r²SCAN predicts that LiCa3La3Mg6Au8Te6 (space group P4/nmm, tetragonal) has a bulk modulus B_0 of 54 GPa.
r2SCAN+rVV10 predicts that BiHg2TaF6 (space group C2/m, monoclinic) has a volume per atom of 19.2 Å3/atom.
r²SCAN predicts that Ti2TaVC4 (space group R-3m) (no spin) has a crystal density of 7.74 g/cc, a cohesive energy per atom of 7.38 eV per atom and a density of states at the Fermi level of 0.309 per eV per atom.
r²SCAN gives vanadium nitride (space group P6_3/mmc, hexagonal) a bulk modulus B_0 of 272 GPa. When VN (B1, Fm-3m) is measured, the bulk modulus is 268 GPa (film on MgO substrate).
Boltzmann equation in r2SCAN+rVV10 gives NbRhGe (space group P-62m, hexagonal) a proportion of κ_L due to wave-like phonon tunnelling at 300 K (Boltzmann equation, r2SCAN) of 5.88 % and an average relative linewidth ⟨Γ/ω⟩ at 300 K from the r2SCAN phonon Boltzmann equation of 1.61 %.
r²SCAN gives RbTeO3 (space group I4mm, tetragonal) a modulus of elasticity in shear of 33 GPa and a Young's modulus E of 82 GPa.
r²SCAN gives ZnB4P4 (space group R3m, rhombohedral) a crystal density of 3.45 g/cc, a formation energy with respect to competing phases of 184 meV/atom, a cohesive energy per atom of 4.67 eV per atom and a density of states at the Fermi level of 0.17 per eV per atom.
r²SCAN predicts that a (01-18) slab of Ti3Mo4C7 (space group R-3m, rhombohedral) has an electron work function of 4.00 eV.